Crystal; Functional; Conduction-band edge of the top layer above that of the bottom layer [eV]
vertical MoTeS/PtS2 heterostructure of monolayers; r2SCAN+rVV10 with HSE06 band edges; -0.447
PtSSe on WSSe; r2SCAN+rVV10 with HSE06 band edges; -0.535
SnS on SnSe; r2SCAN+rVV10 with HSE06 band edges; 0.196
vertical HfSeS/WSSe heterostructure of monolayers; r2SCAN+rVV10 with HSE06 band edges; -1.39
vertical MoxW1−xSe2 (x = 0.5)/MoSSe heterostructure of monolayers; r2SCAN+rVV10 with HSE06 band edges; -0.0188
vertical PtTe2/MoSe2 heterostructure of monolayers; r2SCAN+rVV10 with HSE06 band edges; -0.159
HfS2 on PtS2; r2SCAN+rVV10 with HSE06 band edges; -0.580
TeO2 on In2Se3-oct; r2SCAN+rVV10 with HSE06 band edges; 2.45
vertical PtSTe/PtTe2 heterostructure of monolayers; r2SCAN+rVV10 with HSE06 band edges; 0.0767
vertical ZrSSe/phosphorene heterostructure of monolayers; r2SCAN+rVV10 with HSE06 band edges; -1.04